{"formula": "Ca3B2N4", "sg": "I213", "xc": "HSE06", "calculated electronic band gap [eV]": 3.3}
{"formula": "Co4IrPd4", "sg": "I4/mmm", "xc": "r²SCAN", "calculated electronic band gap [eV]": 0.0}
{"formula": "TiSn2O6", "sg": "P42/mnm", "xc": "HSE06", "calculated electronic band gap [eV]": 3.6}
{"formula": "monoclinic Li5Ba6Cu5MgGe4Si2S24", "sg": "#3", "xc": "HSE06", "calculated electronic band gap [eV]": 2.1}
{"formula": "monoclinic Li4CdGe2TeS6", "sg": "#9", "xc": "HSE06", "calculated electronic band gap [eV]": 3.4}
{"formula": "trigonal BaLa2Al2TiO9", "sg": "#158", "xc": "HSE06", "calculated electronic band gap [eV]": 4.7}
{"formula": "LiCuZnAl2S5", "sg": "C2221", "xc": "HSE06", "calculated electronic band gap [eV]": 3.2}
{"formula": "cubic Li2Pt3", "sg": "#212", "xc": "r²SCAN", "calculated electronic band gap [eV]": 0.0}